Computed values

We ran r2SCAN+rVV10 on SiBOxNy glass (Si:B = 81:19, O:N = 50:50) (remark: a learned potential made the glass; the cells have voids) and found that its electronic dielectric constant is 2.95 and its static dielectric constant is 5.53.